Simulation summary

When Nb (Im-3m) is calculated with GGA-PBE, the density of states within about 0.2 eV of the Fermi level is 1.529 states/eV per atom, the mean Fermi velocity is 5.604 10⁵ m/s, the shear modulus (Hill average) is 26.42 GPa, the Young's modulus (Hill average) is 75.35 GPa, the elastic constant C11 is 244.9 GPa and the elastic constant C12 is 132.7 GPa. In experiments on it, the shear modulus is 38.25 GPa (polycrystal, averaged literature data, extrapolated to 0 K with empirical linear temperature law), the Young's modulus is 108 GPa (A2), the C11 is 246.5 GPa (bcc, single crystal, 300 K) and the C12 is 134.7 GPa (bcc, single crystal).